First-principles data

Q: What does r²SCAN give for a tetragonal Zr5Mo(101) slab (#123) (6.4 Å film)?
A: The DOS near EF (about ±0.2 eV) is 1.192 states/eV per atom.